Relaxed structures from a DFT study of Cu substituting for Ru at the coincidence interface of RuAl(110) with Ti(0001)

They can include metastable forms and reference structures, such as a clean host or a free molecule. Learned potentials proposed many of the starting structures, and made any amorphous part.

A periodic cell (Al60CuRu59Ti72), relaxed in r2SCAN with the first 38 atoms held:
192
Lattice="8.9482 4.2182 0 -2.9827 12.6547 0 -0.1492 -0.9537 22.2344" pbc="T T T"
Ti 2.856 1.254 19.24
Ti 2.778 13.701 19.25
Ti -0.05 1.439 19.283
Ti -1.22 3.969 19.327
Ti 4.975 8.47 19.323
Ti 6.72 10.925 19.283
Ti 3.974 11.203 19.319
Ti 5.659 13.474 19.33
Ti 6.041 5.853 19.366
Ti 3.259 6.085 19.406
Ti 0.498 6.358 19.377
Ti 2.273 8.807 19.404
Ti -0.477 9.043 19.405
Ti 7.348 3.346 19.546
Ti 4.458 3.516 19.536
Ti 1.592 3.727 19.467
Ti 1.17 11.446 19.471
Ti -1.696 11.624 19.53
Ru 5.856 7.551 21.419
Ru 5.816 11.782 21.43
Ru -0.094 3.385 21.458
Ru 2.894 3.369 21.535
Ru -0.136 7.584 21.454
Ru 2.866 7.565 21.456
Ru -0.166 11.747 21.544
Ru 2.815 11.728 21.479
Ru -0.139 -0.886 21.566
Ru 5.859 3.344 21.566
Al 1.38 1.241 21.705
Al 4.337 1.221 21.696
Al -1.605 5.46 21.748
Al 4.301 13.88 21.736
Al 4.407 5.44 21.793
Al 7.379 5.45 21.752
Al 1.424 5.458 21.792
Al -1.681 9.682 21.786
Al 1.304 9.677 21.804
Al 4.324 9.673 21.759
Ru 0.037 2.189 1.524
Ru 3.005 2.185 1.505
Al 1.521 4.295 1.513
Al 4.508 4.292 1.537
Al 7.479 4.293 1.548
Ru 0.025 6.401 1.541
Al -1.488 8.508 1.491
Al 1.519 8.511 1.493
Al 4.508 8.514 1.498
Al 7.491 8.515 1.496
Ru 5.988 10.616 1.532
Al -1.482 12.73 1.542
Al 1.495 12.726 1.507
Al 4.485 12.723 1.489
Ru 2.989 14.829 1.515
Ru 5.961 14.831 1.54
Ru 3.024 6.402 1.561
Ru 6.011 6.413 1.55
Ru -0.001 10.615 1.563
Ru 3.001 10.618 1.553
Ru 0.018 0.068 3.64
Al 1.517 2.18 3.648
Al 4.49 2.181 3.647
Ru 0.026 4.293 3.619
Ru 3.009 4.29 3.625
Ru 5.989 4.289 3.636
Ru 0.029 8.503 3.592
Ru 3.009 8.508 3.614
Ru 5.994 8.518 3.622
Ru 0.015 12.722 3.627
Ru 2.988 12.721 3.596
Ru 5.98 12.721 3.611
Al -1.47 6.401 3.672
Al 1.517 6.398 3.671
Al 4.51 6.403 3.672
Al 7.49 6.402 3.662
Al -1.486 10.612 3.675
Al 1.506 10.613 3.677
Al 4.498 10.616 3.676
Al 4.485 14.831 3.66
Al 1.527 4.293 5.723
Al 4.501 4.292 5.738
Al -1.438 8.509 5.662
Al 1.503 8.51 5.715
Al 4.502 8.521 5.726
Al 7.485 8.522 5.723
Al -1.481 12.717 5.74
Al 1.509 12.722 5.715
Al 4.458 12.726 5.658
Ru 0.025 2.182 5.758
Ru 3.004 2.181 5.753
Al 7.478 4.284 5.75
Ru 0.026 6.404 5.777
Ru 3.01 6.405 5.769
Ru 5.993 6.406 5.766
Ru 0.012 10.609 5.777
Ru 3.002 10.616 5.777
Ru 5.989 10.667 5.817
Ru 3.002 14.834 5.757
Ru 5.981 14.794 5.8
Al 1.524 2.166 7.843
Al 4.502 2.184 7.846
Ru 0.058 4.274 7.84
Ru 2.972 8.49 7.842
Ru 6 8.513 7.84
Ru 0.031 12.729 7.846
Ru 3.054 12.719 7.824
Cu 5.979 12.736 7.794
Ru 0.017 0.051 7.883
Ru 3.022 4.295 7.869
Ru 5.981 4.306 7.884
Al -1.434 6.349 7.894
Al 1.513 6.392 7.894
Al 4.496 6.406 7.876
Al 7.49 6.391 7.854
Ru -0.051 8.501 7.86
Al 1.501 10.608 7.891
Al 4.465 10.563 7.89
Al -1.448 10.655 7.889
Al 4.456 14.877 7.866
Al 4.526 8.485 9.818
Al 7.559 8.466 9.825
Al 1.479 12.73 9.83
Al 1.565 4.279 9.88
Al 4.509 4.297 9.926
Al 7.464 4.274 9.924
Al -1.48 8.482 9.906
Al 1.502 8.495 9.866
Al -1.502 12.711 9.881
Al 4.411 12.702 9.862
Ru 0.045 2.171 10.06
Ru 2.998 2.172 10.056
Ru 6.022 6.433 10.089
Ru 5.95 14.737 10.095
Ru 2.978 14.812 10.068
Ru 0.028 6.372 10.182
Ru 3.031 6.434 10.156
Ru -0.006 10.622 10.187
Ru 2.994 10.599 10.157
Ru 6 10.568 10.154
Ti 4.407 2.036 12.084
Ti 1.514 2.19 12.079
Ti 7.573 6.579 12.095
Ti 4.29 14.486 12.144
Ti 4.713 6.769 12.173
Ti 6.353 9.184 12.165
Ti 3.616 9.414 12.23
Ti 5.427 11.906 12.235
Ti 2.645 12.136 12.228
Ti -0.04 -0.116 12.348
Ti 0.219 4.731 12.273
Ti 1.92 7.015 12.32
Ti -0.814 7.295 12.343
Ti 0.924 9.757 12.309
Ti -1.831 10.046 12.264
Ti -0.138 12.358 12.268
Ti 6.002 4.298 12.386
Ti 3.093 4.511 12.364
Ti 2.894 1.304 14.51
Ti 0.05 1.526 14.526
Ti 5.558 13.469 14.527
Ti 2.744 13.723 14.497
Ti 7.397 3.377 14.638
Ti 4.53 3.598 14.644
Ti 1.676 3.813 14.615
Ti -1.151 4.046 14.572
Ti 6.179 5.95 14.569
Ti 3.372 6.154 14.619
Ti 0.56 6.359 14.649
Ti 5.008 8.472 14.584
Ti 2.21 8.705 14.621
Ti -0.589 8.971 14.592
Ti 6.672 10.821 14.586
Ti 3.886 11.091 14.553
Ti 1.099 11.355 14.609
Ti -1.692 11.601 14.63
Ti 4.335 1.963 16.977
Ti 1.472 2.182 16.986
Ti 7.589 6.619 16.986
Ti 4.801 6.865 17.021
Ti -0.786 7.391 17.021
Ti 6.475 9.253 17.011
Ti 3.68 9.511 16.997
Ti 0.887 9.742 17.039
Ti -1.915 9.956 17.035
Ti 5.334 11.852 16.975
Ti 2.52 12.057 17.013
Ti 4.207 14.398 17
Ti -0.13 -0.185 17.094
Ti 5.978 4.258 17.116
Ti 3.146 4.497 17.117
Ti 0.337 4.759 17.077
Ti 2.012 7.133 17.068
Ti -0.289 12.259 17.063

A periodic cell (Al60CuRu59Ti72), relaxed in r2SCAN with the first 38 atoms held:
192
Lattice="8.9482 4.2182 0 -2.9827 12.6547 0 -0.1492 -0.9537 22.2344" pbc="T T T"
Ti 2.856 1.254 19.24
Ti 2.778 13.701 19.25
Ti -0.05 1.439 19.283
Ti -1.22 3.969 19.327
Ti 4.975 8.47 19.323
Ti 6.72 10.925 19.283
Ti 3.974 11.203 19.319
Ti 5.659 13.474 19.33
Ti 6.041 5.853 19.366
Ti 3.259 6.085 19.406
Ti 0.498 6.358 19.377
Ti 2.273 8.807 19.404
Ti -0.477 9.043 19.405
Ti 7.348 3.346 19.546
Ti 4.458 3.516 19.536
Ti 1.592 3.727 19.467
Ti 1.17 11.446 19.471
Ti -1.696 11.624 19.53
Ru 5.856 7.551 21.419
Ru 5.816 11.782 21.43
Ru -0.094 3.385 21.458
Ru 2.894 3.369 21.535
Ru -0.136 7.584 21.454
Ru 2.866 7.565 21.456
Ru -0.166 11.747 21.544
Ru 2.815 11.728 21.479
Ru -0.139 -0.886 21.566
Ru 5.859 3.344 21.566
Al 1.38 1.241 21.705
Al 4.337 1.221 21.696
Al -1.605 5.46 21.748
Al 4.301 13.88 21.736
Al 4.407 5.44 21.793
Al 7.379 5.45 21.752
Al 1.424 5.458 21.792
Al -1.681 9.682 21.786
Al 1.304 9.677 21.804
Al 4.324 9.673 21.759
Ru 0.037 2.199 1.524
Ru 3.006 2.181 1.507
Al 1.524 4.297 1.515
Al 4.502 4.29 1.536
Al 7.482 4.295 1.545
Ru 0.026 6.402 1.539
Ru 6.012 6.409 1.548
Al -1.48 8.51 1.491
Al 1.507 8.513 1.497
Al 4.515 8.516 1.484
Al 7.495 8.518 1.494
Ru 5.989 10.621 1.533
Al -1.478 12.733 1.542
Al 1.502 12.726 1.519
Al 4.474 12.725 1.484
Ru 2.99 14.831 1.515
Ru 5.961 14.831 1.541
Ru 3.024 6.405 1.561
Ru 0 10.619 1.562
Ru 3 10.618 1.553
Ru 0.021 0.073 3.634
Al 1.521 2.184 3.648
Al 4.491 2.181 3.648
Ru 0.029 4.299 3.624
Ru 3.008 4.293 3.629
Ru 5.989 4.291 3.63
Ru 0.018 8.508 3.611
Ru 3.02 8.512 3.589
Ru 5.998 8.515 3.611
Ru 0.019 12.723 3.634
Ru 2.999 12.725 3.619
Ru 5.969 12.725 3.591
Al -1.465 6.404 3.671
Al 1.515 6.405 3.672
Al 4.509 6.402 3.671
Al 7.494 6.405 3.661
Al -1.482 10.615 3.675
Al 1.506 10.616 3.679
Al 4.498 10.618 3.673
Al 4.485 14.838 3.66
Al 1.52 4.305 5.734
Al 4.505 4.296 5.735
Al 7.473 4.295 5.737
Al -1.507 8.512 5.66
Al 1.55 8.515 5.657
Al 4.492 8.518 5.71
Al 7.496 8.525 5.724
Al -1.472 12.721 5.737
Al 1.502 12.72 5.728
Al 4.505 12.728 5.715
Ru 0.029 2.189 5.757
Ru 3.005 2.185 5.755
Ru 3.008 6.408 5.769
Ru 5.993 6.41 5.761
Ru 0.03 6.451 5.81
Ru 0.016 10.574 5.812
Ru 3.002 10.619 5.776
Ru 5.994 10.626 5.776
Ru 3.003 14.838 5.758
Ru 5.985 14.837 5.77
Al 1.516 2.186 7.843
Al 4.501 2.179 7.846
Al 7.482 6.411 7.849
Cu 0.022 8.511 7.798
Ru 2.931 8.511 7.843
Ru 5.974 8.501 7.823
Ru 3.022 12.741 7.826
Ru 0 0.084 7.864
Ru 0.042 4.31 7.858
Ru 3.033 4.286 7.865
Ru 5.991 4.295 7.881
Al -1.486 6.359 7.89
Al 1.554 6.36 7.896
Al 4.491 6.401 7.873
Al 4.498 10.62 7.883
Al -1.503 10.664 7.897
Al 1.534 10.663 7.894
Ru 0.009 12.715 7.858
Ru 6.064 12.732 7.851
Al 4.504 14.841 7.871
Al 4.529 8.505 9.814
Al 7.513 8.488 9.824
Al 4.462 12.724 9.822
Al 1.488 12.754 9.825
Al 1.582 4.281 9.873
Al 4.512 4.301 9.924
Al 7.47 4.29 9.923
Al -1.491 8.501 9.915
Al 1.54 8.507 9.909
Al -1.533 12.748 9.868
Ru 0.033 2.206 10.057
Ru 2.997 2.173 10.052
Ru 3.03 6.441 10.148
Ru 6.016 6.432 10.083
Ru 2.982 14.819 10.079
Ru 0.043 6.383 10.175
Ru 0.008 10.649 10.2
Ru 2.982 10.624 10.159
Ru 6.004 10.59 10.155
Ru 5.973 14.799 10.15
Ti 4.399 2.022 12.084
Ti 1.509 2.196 12.074
Ti 7.57 6.581 12.095
Ti 4.292 14.482 12.142
Ti 0.212 4.748 12.235
Ti 4.709 6.756 12.166
Ti 6.348 9.164 12.212
Ti 3.612 9.403 12.226
Ti 5.4 11.87 12.241
Ti 2.64 12.124 12.218
Ti -0.156 12.322 12.223
Ti -0.038 -0.112 12.348
Ti 1.926 7.01 12.339
Ti -0.831 7.28 12.339
Ti 0.917 9.735 12.318
Ti -1.853 10.011 12.312
Ti 6.001 4.292 12.384
Ti 3.091 4.507 12.363
Ti 2.885 1.286 14.499
Ti 0.046 1.521 14.531
Ti 5.54 13.453 14.545
Ti 2.741 13.716 14.503
Ti 7.396 3.366 14.636
Ti 4.523 3.585 14.638
Ti 1.671 3.812 14.606
Ti -1.143 4.042 14.572
Ti 6.179 5.949 14.562
Ti 3.376 6.143 14.623
Ti 0.552 6.348 14.642
Ti 4.997 8.457 14.584
Ti 2.209 8.705 14.634
Ti -0.586 8.951 14.604
Ti 6.665 10.825 14.595
Ti 3.879 11.076 14.552
Ti 1.084 11.353 14.603
Ti -1.693 11.596 14.634
Ti 4.33 1.958 16.977
Ti 1.471 2.179 16.983
Ti 7.585 6.616 16.987
Ti 4.797 6.861 17.023
Ti -0.786 7.386 17.023
Ti 6.473 9.248 17.015
Ti 3.68 9.507 17.003
Ti 0.885 9.744 17.042
Ti -1.917 9.952 17.04
Ti 5.33 11.849 16.979
Ti 2.517 12.055 17.009
Ti 4.202 14.397 17.004
Ti -0.134 -0.189 17.096
Ti 5.974 4.256 17.112
Ti 3.143 4.493 17.117
Ti 0.336 4.755 17.072
Ti 2.007 7.129 17.069
Ti -0.292 12.26 17.061

A periodic cell (Al60CuRu59Ti72), relaxed in r2SCAN with the first 38 atoms held:
192
Lattice="8.9482 4.2182 0 -2.9827 12.6547 0 -0.1492 -0.9537 22.2344" pbc="T T T"
Ti 2.856 1.254 19.24
Ti 2.778 13.701 19.25
Ti -0.05 1.439 19.283
Ti -1.22 3.969 19.327
Ti 4.975 8.47 19.323
Ti 6.72 10.925 19.283
Ti 3.974 11.203 19.319
Ti 5.659 13.474 19.33
Ti 6.041 5.853 19.366
Ti 3.259 6.085 19.406
Ti 0.498 6.358 19.377
Ti 2.273 8.807 19.404
Ti -0.477 9.043 19.405
Ti 7.348 3.346 19.546
Ti 4.458 3.516 19.536
Ti 1.592 3.727 19.467
Ti 1.17 11.446 19.471
Ti -1.696 11.624 19.53
Ru 5.856 7.551 21.419
Ru 5.816 11.782 21.43
Ru -0.094 3.385 21.458
Ru 2.894 3.369 21.535
Ru -0.136 7.584 21.454
Ru 2.866 7.565 21.456
Ru -0.166 11.747 21.544
Ru 2.815 11.728 21.479
Ru -0.139 -0.886 21.566
Ru 5.859 3.344 21.566
Al 1.38 1.241 21.705
Al 4.337 1.221 21.696
Al -1.605 5.46 21.748
Al 4.301 13.88 21.736
Al 4.407 5.44 21.793
Al 7.379 5.45 21.752
Al 1.424 5.458 21.792
Al -1.681 9.682 21.786
Al 1.304 9.677 21.804
Al 4.324 9.673 21.759
Ru 0.038 2.194 1.522
Ru 3.006 2.189 1.507
Al 1.527 4.299 1.515
Al 4.505 4.291 1.54
Al 7.476 4.292 1.545
Ru 0.027 6.406 1.54
Ru 6.012 6.41 1.548
Al -1.491 8.51 1.487
Al 1.515 8.514 1.498
Al 4.503 8.516 1.489
Al 7.502 8.519 1.482
Ru 5.988 10.62 1.534
Al -1.476 12.733 1.54
Al 1.505 12.728 1.52
Al 4.48 12.725 1.498
Ru 2.991 14.826 1.517
Ru 5.962 14.832 1.541
Ru 3.025 6.404 1.559
Ru 0 10.619 1.564
Ru 3.001 10.621 1.552
Ru 0.019 0.074 3.63
Al 1.524 2.186 3.648
Al 4.494 2.183 3.647
Ru 0.034 4.297 3.617
Ru 3.011 4.297 3.635
Ru 5.988 4.293 3.636
Ru 0.007 8.511 3.592
Ru 3.009 8.514 3.612
Ru 6.009 8.517 3.588
Ru 0.022 12.726 3.629
Ru 3.002 12.722 3.629
Ru 5.98 12.726 3.614
Al -1.464 6.404 3.669
Al 1.519 6.407 3.673
Al 4.507 6.407 3.674
Al 7.495 6.404 3.661
Al -1.484 10.62 3.675
Al 1.511 10.617 3.68
Al 4.496 10.618 3.675
Al 4.483 14.835 3.661
Al 1.529 4.308 5.737
Al 4.498 4.305 5.749
Al 7.476 4.297 5.74
Al -1.462 8.514 5.718
Al 1.479 8.515 5.66
Al 4.538 8.517 5.655
Al 7.49 8.521 5.71
Al -1.481 12.731 5.726
Al 1.512 12.721 5.727
Al 4.494 12.722 5.729
Ru 0.03 2.192 5.755
Ru 3.008 2.19 5.755
Ru 0.033 6.414 5.777
Ru 5.993 6.411 5.761
Ru 3.011 6.45 5.804
Ru 0.019 10.618 5.779
Ru 3.005 10.574 5.817
Ru 5.994 10.625 5.775
Ru 3.002 14.839 5.762
Ru 5.982 14.838 5.769
Al 1.51 2.201 7.844
Ru 0.02 4.292 7.847
Al 7.48 6.4 7.848
Cu 3.011 8.504 7.791
Ru 5.946 8.519 7.82
Ru -0.009 12.746 7.84
Ru 2.995 12.725 7.842
Ru 6.019 12.747 7.849
Ru 0.011 0.07 7.868
Al 4.489 2.194 7.851
Ru 3.016 4.316 7.884
Ru 6 4.28 7.885
Al -1.453 6.411 7.887
Al 1.496 6.365 7.891
Al 4.539 6.363 7.87
Ru 0.094 8.52 7.861
Al -1.465 10.627 7.894
Al 1.481 10.67 7.897
Al 4.532 10.671 7.886
Al 4.497 14.832 7.872
Al 7.521 8.502 9.829
Al 4.462 12.736 9.825
Al 1.439 12.765 9.825
Al 1.554 4.308 9.885
Al 4.515 4.311 9.925
Al 7.472 4.287 9.926
Al -1.461 8.507 9.867
Al 1.519 8.518 9.909
Al 4.58 8.518 9.851
Al -1.514 12.738 9.878
Ru 0.032 2.2 10.058
Ru 2.985 2.2 10.06
Ru 6.021 6.433 10.073
Ru 3.049 6.5 10.093
Ru 2.985 10.636 10.147
Ru 2.975 14.811 10.084
Ru 0.052 6.389 10.179
Ru 0.018 10.637 10.198
Ru 5.991 10.609 10.156
Ru 5.968 14.8 10.155
Ti 4.402 2.025 12.085
Ti 1.506 2.2 12.078
Ti 7.567 6.568 12.093
Ti 4.293 14.472 12.141
Ti 4.708 6.748 12.166
Ti 6.352 9.158 12.222
Ti 3.606 9.367 12.225
Ti 5.41 11.86 12.245
Ti 2.642 12.094 12.166
Ti -0.037 -0.113 12.348
Ti 0.202 4.725 12.284
Ti 1.906 6.979 12.303
Ti -0.823 7.292 12.331
Ti 0.917 9.745 12.326
Ti -1.834 10.026 12.282
Ti -0.153 12.352 12.26
Ti 5.998 4.287 12.381
Ti 3.094 4.502 12.359
Ti 2.883 1.296 14.512
Ti 0.048 1.52 14.53
Ti 3.871 11.069 14.537
Ti 5.553 13.458 14.541
Ti 2.742 13.699 14.492
Ti 7.388 3.365 14.635
Ti 4.528 3.589 14.642
Ti 1.676 3.81 14.615
Ti -1.153 4.027 14.584
Ti 6.177 5.94 14.561
Ti 3.365 6.142 14.606
Ti 0.548 6.355 14.641
Ti 4.997 8.462 14.586
Ti 2.206 8.687 14.624
Ti -0.596 8.955 14.602
Ti 6.677 10.816 14.59
Ti 1.096 11.357 14.604
Ti -1.694 11.586 14.634
Ti 4.334 1.955 16.972
Ti 1.47 2.179 16.986
Ti 7.585 6.612 16.988
Ti 4.797 6.861 17.017
Ti -0.787 7.387 17.022
Ti 6.473 9.248 17.02
Ti 3.678 9.508 17
Ti 0.885 9.739 17.038
Ti -1.918 9.95 17.039
Ti 5.33 11.847 16.972
Ti 2.52 12.055 17.005
Ti 4.202 14.394 17
Ti -0.133 -0.191 17.093
Ti 5.976 4.255 17.113
Ti 3.145 4.493 17.114
Ti 0.335 4.756 17.078
Ti 2.01 7.127 17.064
Ti -0.292 12.257 17.063

A slab (Al60CuRu59Ti72, net moment 20.6 μB), relaxed in r2SCAN with the first 38 atoms held:
192
Lattice="8.9482 4.2182 0 -2.9827 12.6547 0 0 0 32.91" pbc="T T F"
Ti -0.05 1.439 13.501
Ti 7.728 8.187 13.545
Ti 4.975 8.47 13.54
Ti 6.72 10.925 13.5
Ti 3.974 11.203 13.536
Ti 5.659 13.474 13.548
Ti 2.778 13.701 13.467
Ti -0.127 13.909 13.457
Ti 6.041 5.853 13.583
Ti 3.259 6.085 13.623
Ti 0.498 6.358 13.594
Ti 2.273 8.807 13.621
Ti -0.477 9.043 13.622
Ti 1.592 3.727 13.684
Ti 1.17 11.446 13.688
Ti -1.696 11.624 13.747
Ti 4.458 3.516 13.753
Ti 4.365 16.001 13.763
Ru 5.856 7.551 15.637
Ru 5.816 11.782 15.647
Ru -0.094 3.385 15.675
Ru -0.136 7.584 15.672
Ru 2.866 7.565 15.673
Ru 2.815 11.728 15.696
Ru 5.859 3.344 15.783
Ru 2.894 3.369 15.753
Ru -0.166 11.747 15.761
Ru 5.826 15.987 15.783
Al 1.38 1.241 15.922
Al 1.354 13.876 15.913
Al 4.407 5.44 16.011
Al 7.379 5.45 15.969
Al 1.424 5.458 16.01
Al -1.681 9.682 16.003
Al 1.304 9.677 16.021
Al 4.324 9.673 15.977
Al 7.343 9.678 15.965
Al 4.301 13.88 15.953
Ti 1.509 2.239 6.513
Ti 7.638 6.678 6.511
Ti 4.822 6.907 6.53
Ti 2.015 7.153 6.536
Ti -0.793 7.393 6.516
Ti 6.486 9.249 6.527
Ti 3.674 9.482 6.524
Ti 0.873 9.728 6.538
Ti -1.937 9.968 6.523
Ti 5.33 11.845 6.5
Ti 2.502 12.079 6.511
Ti -0.315 12.305 6.54
Ti 4.181 14.426 6.516
Ti 1.349 14.665 6.523
Ti 5.991 4.322 6.557
Ti 3.176 4.568 6.561
Ti 0.359 4.805 6.552
Ti 5.822 16.743 6.557
Ti 6.703 10.867 8.742
Ti 3.882 11.101 8.739
Ti 5.559 13.456 8.746
Ti 2.739 13.687 8.741
Ti 0.072 1.495 8.752
Ti 4.545 3.608 8.816
Ti 1.733 3.828 8.803
Ti 6.198 5.942 8.765
Ti 3.374 6.179 8.787
Ti 0.566 6.415 8.778
Ti 7.861 8.275 8.78
Ti 5.046 8.516 8.781
Ti 2.233 8.753 8.796
Ti -0.579 8.994 8.779
Ti 1.067 11.337 8.78
Ti -1.752 11.563 8.807
Ti -0.092 13.919 8.751
Ti 4.374 16.023 8.818
Ti 1.459 2.21 11.226
Ti 7.576 6.631 11.223
Ti 4.792 6.881 11.242
Ti -0.79 7.403 11.222
Ti 6.476 9.274 11.24
Ti 3.676 9.521 11.232
Ti 5.323 11.86 11.19
Ti 2.498 12.063 11.225
Ti 4.21 14.409 11.231
Ti 1.349 14.644 11.218
Ti 5.971 4.27 11.32
Ti 3.149 4.517 11.323
Ti 0.345 4.788 11.288
Ti 2.002 7.151 11.266
Ti 0.885 9.753 11.263
Ti -1.916 9.958 11.253
Ti -0.307 12.263 11.271
Ti 5.825 16.696 11.3
Al 4.356 7.56 17.95
Al 7.342 7.562 17.948
Al 4.332 11.769 17.95
Ru -0.112 1.241 17.974
Al 1.373 3.343 17.97
Al 4.355 3.337 17.991
Ru -0.125 5.447 17.989
Ru 2.873 5.447 18.013
Ru 5.862 5.454 17.998
Al -1.633 7.554 17.953
Al 1.361 7.557 17.96
Ru -0.149 9.662 18.012
Ru 2.85 9.664 18.001
Ru 5.84 9.665 17.979
Al -1.626 11.776 17.993
Al 1.354 11.771 17.971
Ru -0.127 13.884 17.956
Ru 2.839 13.874 17.964
Ru 5.814 13.876 17.992
Al 4.348 15.992 17.997
Al 1.372 1.229 20.096
Ru -0.126 3.341 20.083
Ru 2.858 3.334 20.092
Ru 5.839 3.336 20.092
Al 1.362 5.448 20.113
Al 4.356 5.447 20.115
Al 7.343 5.449 20.106
Ru -0.133 7.552 20.076
Ru 2.858 7.555 20.076
Ru 5.844 7.557 20.073
Al -1.625 9.662 20.119
Al 1.353 9.661 20.119
Al 4.354 9.663 20.101
Al 7.329 9.667 20.108
Ru -0.128 11.774 20.089
Ru 2.85 11.769 20.082
Ru 5.832 11.773 20.075
Al 1.359 13.881 20.096
Al 4.328 13.88 20.096
Ru 5.837 15.992 20.093
Ru -0.12 1.231 22.21
Al 1.362 3.338 22.192
Al 4.348 3.338 22.196
Ru -0.131 5.446 22.22
Ru 2.852 5.446 22.215
Ru 5.842 5.449 22.213
Al -1.622 7.558 22.192
Al 1.359 7.557 22.189
Al 4.35 7.552 22.185
Al 7.33 7.556 22.189
Ru -0.13 9.663 22.238
Ru 2.867 9.662 22.2
Ru 5.838 9.662 22.218
Al -1.615 11.772 22.199
Al 1.362 11.771 22.198
Al 4.345 11.773 22.188
Ru -0.125 13.886 22.215
Ru 2.851 13.885 22.215
Ru 5.82 13.884 22.199
Al 4.346 15.996 22.196
Al 1.361 1.233 24.321
Ru -0.129 3.342 24.292
Ru 2.857 3.336 24.292
Ru 5.842 3.343 24.295
Al 1.366 5.444 24.325
Al 4.346 5.444 24.311
Al 7.333 5.451 24.31
Ru 2.852 7.548 24.286
Ru -0.13 7.566 24.331
Ru 5.835 7.553 24.291
Al -1.667 9.664 24.269
Al 1.407 9.664 24.269
Al 4.336 9.662 24.327
Al 7.317 9.663 24.332
Ru -0.128 11.764 24.337
Ru 2.855 11.778 24.288
Ru 5.835 11.767 24.287
Al 1.376 13.886 24.329
Al 4.354 13.885 24.326
Ru 5.84 16.001 24.292
Cu -0.13 9.664 26.323
Ru -0.141 1.246 26.412
Al 1.364 3.337 26.386
Al 4.36 3.329 26.383
Ru -0.133 5.439 26.414
Ru 2.869 5.429 26.412
Ru 5.839 5.446 26.404
Al -1.655 7.518 26.379
Al 1.394 7.517 26.381
Al 4.332 7.553 26.376
Al 7.315 7.564 26.38
Ru 2.796 9.664 26.401
Ru 5.81 9.655 26.424
Al -1.651 11.811 26.387
Al 1.399 11.81 26.382
Al 4.345 11.773 26.375
Ru -0.123 13.89 26.41
Ru 2.881 13.891 26.422
Ru 5.895 13.881 26.401
Al 4.361 15.992 26.382
